Formula & System & Method & ΔE$_{mix}$ vs. isostructural 2D InI and 2D TlI [meV atom⁻¹] \\
\hline
TlIn$_2$I$_3$ & 2D sheet & LDA & 0.148 \\
Tl5InI6 & sheet & PET-OMAD-S (machine-learned potential) & -0.856 \\